Calculated properties

An O atom (in C2F3O2; bonded to C; accepting an H bond from O) of the adsorbed product of the step OH* + CF3COOH → O2CCF3* + H2O on amorphous SiO2 with 4.1 OH per nm² (coverage 0.69 per nm²) was studied in r²SCAN on r²SCAN+rVV10 geometries (remark: one small patch, and a learned potential made the glass; the surface is metastable, as it has a lower form; the product may have lower forms), where its ground-state partial charge on O from Bader analysis equals -1.18 e, its final-state partial charge on O from Bader analysis, including the charge of the core hole equals -0.66 e and its Bader electron gain ΔN of the adsorbate in response to core ionization (overestimates the transferred charge) equals 0.12. Within LAK on r²SCAN geometries, an O atom (neighbours Ga at 2.00 Å (which has 4 O), In at 2.05 Å (4 O), In at 2.09 Å (6 O); 2.55 Å from the defect) at interstitial H (charge -1; as H on metal; nearest metals Ga at 1.7 Å, Zn at 1.8 Å, Ga at 3.1 Å, In at 3.4 Å and In at 3.5 Å) in amorphous InGaZnO₄ with a low mass density of 4.75 g cm⁻³ (remark: such values missed their lab check; a learned potential made the glass; usually not the lowest form at this charge) is found to have a C_Q(¹⁷O) of 5.14 MHz and a quadrupolar asymmetry of 0.49.